At the HSE06+D3(BJ) level, a (11-20) slab of GaAgSbCl (R3m) (6.5 Å film) shows a CBM depth below vacuum of 3.9 eV.